First-principles data

* Hf2ZrTiS2Se6 [Cm]: r2SCAN meta-GGA (remark: doubtful: it includes the strain energy of another functional's geometry) energy of mixing from HfZrSSe3 and HfTiSSe3 in the C2/m structure 3.505 meV/atom